amorphous oxide of In and Zn in the atomic ratio 1:2, Zn atom (bonded to 4 O at 1.90 to 2.08 Å), undefected host, quenched structure no. 7; r2SCAN with semicore states (remark: such values missed their lab check; a learned potential made the glass); QCC C_Q for Zn-67: 39.7 MHz
a-SiO2 terminated by OH at an areal density of 4.1 nm⁻², band of the bend of OH bonded to Si (mixed with the antisymmetric Si-O stretch of OH bonded to Si; the 3rd highest in wavenumber of 3 such; one mode per cell) at the reacting site before the step O-H* + (O)2Hf(NEtMe)2* → (O)3Hf(NEtMe)* + HNEtMe (earlier: Hf(NEtMe)4 binds at O-H and loses NEtMe as HNEtMe, then the grafted group loses NEtMe as HNEtMe to another O-H), 1.5 nm² surface cell; GGA-PBEsol (remark: not checked against measurements; one small patch, and a learned potential made the glass); IR band intensity per simulation cell (electric field along the surface normal): 5.0 km/mol
pristine (001) facet of m-HfO2, C atom (bonded to 2 C and F) of intact adsorbed hexafluorobutadiene, surface coverage 0.95 nm⁻²; HSE06 ΔSCF on r2SCAN+rVV10 geometries (remark: not checked against measurements; the surface is metastable, as it has a lower form; at best metastable, as a reacted form is lower; a bond of the surface opens); ΔEB(C 1s) relative to C(2 C, F) in gaseous C4F6: -1.29 eV
gas-phase protolysis MoCp2Cl2 + HCOOH → Mo(HCOO)CpCl2 + CpH; PW6B95-D3(BJ)//ωB97X-D3(BJ) (remark: the same calculation in ωB97M-V missed its lab check on activation energies); enthalpy barrier at 298 K with respect to the free reactants on the triplet potential energy surface: 129.1 kJ mol⁻¹
(110) facet of ZnF2, reaction Zn* + 2 F* + H2O(g) → Zn vacancy + ZnF(OH)(g) + HF(g) at a top Zn atom (originally bonded to 5 F), 1.65 nm² supercell; r2SCAN+rVV10 (remark: this method missed its lab check on which materials etch); overall reaction energy per atom removed: 4.31 eV
α-AlF3(01-12) at its fivefold site, ligand transfer F* + HI → I* + HF, which hands I to a top Al atom (originally bonded to 5 F), 1.92 nm² cell; ωB97M-V//r2SCAN+rVV10 (remark: r2SCAN+rVV10 missed its lab check on barriers; a lower path may exist; no saddle was found); activation energy from the adsorbed state: 1.29 eV
substitutional C on an O site with added H near the amorphous HfO2/amorphous InGa3Zn2O8 interface, at a depth of 1.9 Å in amorphous InGa3Zn2O8 from interface 1; HISS (remark: one site in one model; one charge is only metastable; the passivant doesn't stay bonded at the defect; includes a wider rearrangement of the stack; a lower state of another sort isn't counted; its depth differs with its charge; the same calculation in HSE06 missed its lab check); Et − Ev (+3/+2), a-InGa3Zn2O8: 5.34 eV
Ru(10-10) whose terrace holds 1.1 Cl atoms per nm², etch step *RuOCl2 + *Cl → RuOCl3(g) (the Ru is an adatom, and takes Cl from the terrace), 0.92 nm² supercell; rev-vdW-DF2//r2SCAN+rVV10 (remark: not checked against measurements; its electronic state is in doubt; r2SCAN+rVV10's magnetism here may be an artefact); activation energy Ea: 0.54 eV; reverse barrier from the adsorbed products: 0.11 eV
monoclinic Ga2O3, vacant O site adjacent to a Hf atom occupying a Ga lattice site, mean bond lengths 2.00 Å to the 6 O neighbours of the Ga site and 1.87 Å to the 3 Ga neighbours of the O site, net magnetization 1 μB at charge +2 and 0 μB at charge +1, metastable configuration of charge +2; DD-r2SCAN (remark: one charge is never the lowest (negative U); the pair isn't bound at some charges); mass-weighted displacement ΔQ between charge states +2 and +1: 3.96 amu^½ Å; maximum atomic displacement between charge states +2 and +1: 0.29 angstrom
gaseous TiCl3(NC4H8), name: trichloro(pyrrolidino)titanium; G0W0@ωB97X-D3(BJ)//ωB97X-D3(BJ) (remark: not checked against measurements); binding energy of occupied level 1, counted from the highest, with levels of like energy grouped: 9.5 eV; binding energy of occupied level 2, counted from the highest, with levels of like energy grouped: 11.2 eV; binding energy of occupied level 3, counted from the highest, with levels of like energy grouped: 11.6 eV; binding energy of occupied level 4, counted from the highest, with levels of like energy grouped: 11.9 eV; binding energy of occupied level 5, counted from the highest, with levels of like energy grouped: 12.3 eV; binding energy of occupied level 6, counted from the highest, with levels of like energy grouped: 12.5 eV
the aqueous cleavage of the Si-Si bond of SiH(OSiH3)(SiH3)-SiH3 (a cluster model of silicon's native oxide) by HF2⁻ with NH4⁺, 3 further explicit waters, etchant at 1 mol/L, its parts already together, associative path; LC-ωPBE-D3(BJ)/SMD//B3LYP-D4 (remark: this method missed its lab check; B3LYP-D4 and ωB97M-V disagree, so the saddle may be misplaced); Gibbs energy of activation at 25 °C taken as the largest increase from the reactants or any preceding minimum: 96.5 kJ mol⁻¹; base-10 logarithm of the per-bond Eyring rate in s⁻¹ at 25 °C and a pre-associated etchant concentration of 1 mol L⁻¹: -4.1
wurtzite AlN (space group P6_3mc), Ca atom occupying an Al lattice site adjacent to a Be atom occupying an Al lattice site, charge -1, spin 1/2, about C1 symmetry, nucleus: Al with 4 N at 1.88 to 1.90 Å, 4.35 Å from the atom with the most spin; HSE; e²qQ/h of ²⁷Al: 1.93 MHz; asymmetry of the EFG tensor: 0.60; spin density integrated over the atom's Voronoi cell: 0.010 electrons; net s-electron spin within the atom's projector augmented-wave sphere: 0.001 electrons; PAW-sphere p spin population of the atom: 0.006 electrons; d-orbital spin population in the atom's PAW sphere: 0.002 electrons
uncovered (111) face of rhodium, Cl atom (bonded to W, and to 2 Rh of the surface; one of 2 alike) of intact adsorbed WCl6, surface coverage 1.01 nm⁻²; RPBE ΔSCF on r2SCAN+rVV10 geometries (remark: its lab check passed, but had no case like this; at best metastable, as a reacted form is lower); Cl 2p3/2 core-level binding energy relative to EF (calibrated against one experimental peak): 199.11 eV
wurtzite AlN with Sr on 8.33% of the cation sites and Si on 8.33% of the cation sites, stress-free, one quasi-random Al40Sr4Si4N48 cell, lowest unconstrained path found for polarization reversal in 48 formula units; r2SCAN+rVV10; volume per cation site (TS): 22.19 Å³; ratio of lattice constants c/a at the transition state: 1.616; calculated energy gap (at the transition state): 2.8 eV
otherwise clean Si(001)-2×1, with one P atom in the nearest like top site that isn't bonded to the site, reaction SiH2Cl* → SiH2* + Cl* (decomposition of an adsorbed fragment; the group's Cl moves to a surface Si atom that is three or more bonds from its site, and its Si atom bonds to a surface Si atom that is two bonds from its site) at the two atoms of one dimer (Si-SiH2Cl and Si-Cl), 2.36 nm² cell; HSE06-D3(BJ)//r2SCAN+rVV10 (remark: not checked against measurements; a state with two lone dangling bonds may have a lower, spin-polarized form; its electronic state is in doubt; the reference surface relaxed to a lower form); ΔrE: -0.47 eV
H-terminated Ge(110) except at the reaction site, reaction PCl3(g) → PCl2* + Cl* (dissociative adsorption) at two bonded surface atoms (bare Ge and bare Ge), 1.36 nm² supercell; rev-vdW-DF2//r2SCAN+rVV10 (remark: not checked against measurements); adsorption energy of the reactant before it reacts (negative values mean binding): -0.41 eV; E(product) − E(separated reactants): -1.87 eV
periclase (MgO), Nb atom occupying a Mg lattice site, spin-polarized, total moment 0 μB at charge state +3 and 1 μB at charge state +2; HISS (remark: such values missed their lab check); PL FWHM (0 K, hole capture, initial charge +2): 0.77 eV
an extra N atom in amorphous W36Si14N50, mean over cells, without zero-point energy; PBEsol on rescaled r2SCAN geometries (remark: not checked against measurements; an unconverged hop may be higher; one hop may have a higher saddle; leaves out a cell with no converged saddle; exchange with the host's own atoms wasn't searched, and may be easier; for H in metallic glasses such barriers are mostly above the measured ones; a learned potential made the glass); activation energy of permeability (per atom, from N2 gas): 1.75 eV; diffusion activation energy: 3.40 eV
hydroxylated monoclinic ZrO2(-111), with 2.3 terminal OH, 2.3 bridging OH and 2.3 H2O per nm², reaction O-H* + AlCl3 → O-AlCl2* + HCl (first ligand exchange), cell area 1.33 nm²; r2SCAN+rVV10 (remark: other bonds change too); calculated E_gap (thin slab, incl. surface states, TS): 4.21 eV; calculated E_LUMO − E_HOMO of the thin slab after the step (surface states counted, any volatile product removed): 4.25 eV
cubic Sc2O3 (space group Ia-3), Ge hopping between interstitial positions, path: the lowest for long-range travel, charge +4; r²SCAN (remark: a rival form or path lies close; not checked against measurements); migration energy Em at ΔV/V0 = -1.5% (hydrostatic): 1.883 eV; migration energy Em at ΔV/V0 = +1.5% (hydrostatic): 1.683 eV; activation energy for migration in the most favorable orientation, (001) biaxial strain of -2%: 1.680 eV; minimum hopping barrier among orientations at ε = -1% under uniaxial stress σ ∥ [110]: 1.688 eV; minimum hopping barrier among orientations at ε = +1% under uniaxial stress σ ∥ [110]: 1.606 eV
a-InGaZnO (In:Ga:Zn = 1:3:6), O atom (bonded to 1 Ga and 3 Zn; 3.29 Å from the defect) at interstitial H (charge -1; as a hydroxyl; nearest metals Zn at 2.5 Å, Ga at 2.5 Å, Zn at 2.5 Å, Ga at 2.7 Å and Zn at 3.0 Å); r²SCAN (remark: such values missed their lab check; a learned potential made the glass; metals trap two of the electrons, and in HSE06 such forms are almost never as stable as charge +1; includes a lasting rearrangement of the glass); ¹⁷O quadrupole coupling C_Q (eQV_zz/h): 2.26 MHz; asymmetry ηQ of the quadrupole coupling tensor: 0.80
Si2H6 adsorbed on Mo(321) precovered with 7.2 Cl per nm², 1.11 nm² cell; rev-vdW-DF2 (remark: the layer rearranges into a higher form than its reference, and a lower one may exist; an adsorbed state may be short-lived; it may split as it lands); minimum bond length from adsorbed-species silicon to surface molybdenum: 2.54 angstrom; minimum bond length from adsorbed-species hydrogen to surface molybdenum: 1.83 angstrom; maximum Si–H bond distance in the adsorbate: 1.73 angstrom; internal Si-Si bond length of the adsorbate: 2.43 angstrom
amorphous Ta2O5 with 4.7 OH per nm², Zr atom (in C9H24N3Zr; bonded to 3 N, and to 2 O of the surface) of the adsorbed product of the step O-H* + Zr(NEtMe)4 → O-Zr(NEtMe)3* + HNEtMe, coverage 0.79 per nm²; r2SCAN ΔSCF on r2SCAN+rVV10 geometries (remark: its lab check passed, but had no case like this; one small patch, and a learned potential made the glass; the surface is metastable, as it has a lower form; its calibration, in a metal, may not carry over; the product may have lower forms; less sure for a transition metal in a compound); Zr 3d5/2 core-level binding energy (CLBE, from the surface's pre-adsorption vacuum level, aligned to one measured peak): 185.32 eV
layered hexagonal (held flat) GaN with Zn on 8.33% of the cation sites and Si on 8.33% of the cation sites, clamped to the wurtzite phase's (0001) plane at -2% biaxial strain, one quasi-random Ga40Zn4Si4N48 cell; r2SCAN+rVV10; average Bader charge of Ga: 1.68 e; average Bader charge of Zn: 1.08 e; average Bader charge of Si: 3.16 e; average Bader charge of N: -1.75 e